the reaction AlH3* → AlH2* + H* on Al-terminated NiAl(100)
functional: RPBE//rev-vdW-DF2
activation energy from the adsorbed reactant: 0.39 eV
transition-state energy relative to the gas-phase reactant: -1.99 eV

splitting of CH3C(CH)NCHCH* into CH3CCH* and CHCHN* on the (010) face of NiSi terminated by nickel and silicon (b the shortest axis, c the longest)
functional: optB88-vdW//rev-vdW-DF2
remark: the same calculation in rev-vdW-DF2 missed its lab check
activation energy from the adsorbed reactant: 1.19 eV

the reaction MoO2(acac)2* → MoO(acac)2* + O* on Mo(110) precovered with 4.6 NH per nm², 1.75 nm² cell, acac: acetylacetonate
functional: rev-vdW-DF2
remark: this method missed its lab check on clean surfaces' barriers; the barrier may be too high, as the path starts above the reactants' lowest state; the layer rearranges into a higher form than its reference, and a lower one may exist
activation energy from the adsorbed reactant: 0.57 eV
transition-state energy relative to the gas-phase reactant: -4.92 eV

reaction Ru(cymene)(tmm)* → Ru(cymene)* + tmm* on Ru(0001) precovered with 7.5 CO per nm², 1.59 nm² cell, cymene: p-cymene, tmm: trimethylenemethane
functional: optB88-vdW//rev-vdW-DF2
remark: the same calculation in rev-vdW-DF2 missed its lab check on clean surfaces' barriers; the path may rise further; only an estimate, as no saddle converged
activation energy from the adsorbed reactant: 1.19 eV

NH2N* → NH2* + N* on Ir(100)
functional: r²SCAN+rVV10//rev-vdW-DF2
remark: the same calculation in rev-vdW-DF2 missed its lab check
activation energy from the adsorbed reactant: 0.60 eV

the reaction Al(CH3)2* → Al(CH3)* + CH3* on Al/Cu-terminated θ-CuAl2(101)
functional: optB88-vdW//rev-vdW-DF2
remark: the same calculation in rev-vdW-DF2 missed its lab check
activation energy from the adsorbed reactant: 0.57 eV

O2(ads) → 2 O(ads) on the Rh(211) surface with a preadsorbed MeCp coverage of 1.7 nm⁻², 1.78 nm² cell
functional: r²SCAN+rVV10//rev-vdW-DF2
remark: the same calculation in rev-vdW-DF2 missed its lab check on clean surfaces' barriers; the layer rearranges into a lower form than its reference; it may split as it lands; the layer has a lower arrangement that the search missed; counts from the reactant's rearranged layer; the top may be too high, as its layer is in a higher form than the reactant's; the slab's lower magnetic state isn't used
activation energy from the adsorbed reactant: 0.27 eV

reaction AlCpCl* → AlCl* + (Cp)* on Al/Cu-terminated η2-CuAl(001) (axes b < c < a)
functional: r²SCAN+rVV10//rev-vdW-DF2
remark: the same calculation in rev-vdW-DF2 missed its lab check
activation energy from the adsorbed reactant: 0.45 eV

Ti(CH3)Cl3* → TiCl3* + CH3* on C54-TiSi2(111) (Si-terminated) with 17.6 Ti/nm² preadsorbed, 1.36 nm² cell
functional: r²SCAN+rVV10//rev-vdW-DF2
remark: the same calculation in rev-vdW-DF2 missed its lab check on clean surfaces' barriers; the program warned about an electronic state; it may split as it lands
activation energy from the adsorbed reactant: 0.77 eV

reaction Al(CH3CH(CH2)CH3)I* → Al(CH3CH(CH2)CH3)* + I* on Al-terminated D023-ZrAl3(110)
functional: RPBE//rev-vdW-DF2
remark: the top lies below the separated reactants or products
activation energy from the adsorbed reactant: -0.02 eV

reaction Hf(CpH)(NH2)Cl* → Hf(NH2)Cl* + CpH* on Hf/N-terminated HfN(100)
functional: rev-vdW-DF2
remark: this method missed its lab check; the barrier may be too low, as DFT didn't follow the whole path
activation energy from the adsorbed reactant: 1.64 eV

Mo(NH3)(PF3)* → Mo(NH3)* + PF3* on the Mo/N-terminated β-Mo2N(001) surface
functional: r²SCAN+rVV10//rev-vdW-DF2
remark: the same calculation in rev-vdW-DF2 missed its lab check; only an estimate, as no saddle converged
activation energy from the adsorbed reactant: 0.02 eV

reaction Ti(HN(CH3)2)(N(CH3)2)2Cp(NH)* → Ti(N(CH3)2)2Cp(NH)* + HN(CH3)2* on N/Ti-terminated TiN(100)
functional: rev-vdW-DF2
remark: this method missed its lab check; only an estimate, as no saddle converged
activation energy from the adsorbed reactant: 0.21 eV

the reaction SiCl3CH3* → CH3* + SiCl3* on Si/Ti-terminated Ti5Si3(0001)
functional: rev-vdW-DF2
remark: this method missed its lab check; the program warned about an electronic state; only an estimate, as no saddle converged
activation energy from the adsorbed reactant: 0.22 eV
transition-state energy relative to the gas-phase reactant: -0.82 eV

reaction Si2Cl6* → 2 SiCl3* on Si-terminated CoSi2(111) precovered with 3.4 acac per nm², 1.49 nm² cell, acac: acetylacetonate
functional: r²SCAN+rVV10//rev-vdW-DF2
remark: the same calculation in rev-vdW-DF2 missed its lab check on clean surfaces' barriers; the surface itself rearranges; the layer rearranges into a lower form than its reference; the layer has a lower arrangement that the search missed; counts from the reactant's rearranged layer; the top may be too high, as its layer is in a higher form than the reactant's; the barrier may be too low, as DFT didn't follow the whole path
activation energy from the adsorbed reactant: 2.64 eV

reaction Si(CH3)(OC(CH3)(CHC(CH3)(O)))* → acac* + SiCH3* on Pt(111), acac: acetylacetonate
functional: rev-vdW-DF2
remark: this method missed its lab check
activation energy from the adsorbed reactant: 0.96 eV

reaction Si3H8* → SiH3SiH2* + SiH3* on the Co/Si termination of CoSi(100) precovered by PF3 at 4.3 per nm², 1.17 nm² cell
functional: RPBE//rev-vdW-DF2
remark: only an estimate, as no saddle converged
activation energy from the adsorbed reactant: 1.68 eV
Ea of the reverse step, with the products adsorbed apart as the reference: 1.50 eV
transition-state energy relative to the gas-phase reactant: 1.76 eV
coverage-induced shift of the transition-state energy from its clean-surface value, both relative to the gas phase: 3.42 eV

bond scission of adsorbed CH3CCH2N(CH3)CH3 that gives N(CH3)2* and CH3CCH2* on the Al-terminated (10-11) surface of Ni2Al3
functional: rev-vdW-DF2
remark: this method missed its lab check
activation energy from the adsorbed reactant: 0.77 eV

elementary step cyclo[C(CC)CHCHCHCH]* → cyclo[C(CC)CCHCHCH]* + H* on the Al/Ru-terminated RuAl(110) surface
functional: r²SCAN+rVV10//rev-vdW-DF2
remark: the same calculation in rev-vdW-DF2 missed its lab check; the slab's lower magnetic state isn't used
activation energy from the adsorbed reactant: 0.46 eV

dissociation Si3H8* → SiH3SiH2SiH2* + H* on the mixed Ru/Si-terminated RuSi(110) surface (CsCl structure) precovered with 2.1 tmm per nm², 0.97 nm² cell, tmm: trimethylenemethane
functional: rev-vdW-DF2
remark: this method missed its lab check on clean surfaces' barriers; an adsorbate has partly split; it may split as it lands
activation energy from the adsorbed reactant: 1.16 eV

the reaction MoCl3* → MoCl2* + Cl* on Si-terminated Mo3Si(110) precovered with 17.7 Si per nm², 1.35 nm² cell
functional: optB88-vdW//rev-vdW-DF2
remark: the same calculation in rev-vdW-DF2 missed its lab check on clean surfaces' barriers; the surface itself rearranges; an adsorbed state may be short-lived; the search may have missed a lower arrangement of the layer
activation energy from the adsorbed reactant: 0.13 eV
Ea of the reverse step, with the products adsorbed apart as the reference: 0.76 eV

reaction cyclo[C(CH3)(Si)CHCHCHCH]* → (MeCp)* + Si* on Si-terminated ZrSi2(021) (axes c < a < b)
functional: rev-vdW-DF2
remark: this method missed its lab check
activation energy from the adsorbed reactant: 0.23 eV

reaction HI* → H* + I* on Al/Co-terminated CoAl(110) precovered with 3.3 I per nm², 0.91 nm² cell
functional: RPBE//rev-vdW-DF2
remark: the saddle is mainly another motion than the bond's breaking
activation energy from the adsorbed reactant: 0.02 eV
Ea of the reverse step, with the products adsorbed apart as the reference: 2.40 eV